DFT results

compound	theory	remark	energy of reaction with all species adsorbed separately [eV]
BH2F* → BH2* + F* on Mo(321)	RPBE//rev-vdW-DF2	not checked against measurements	-1.28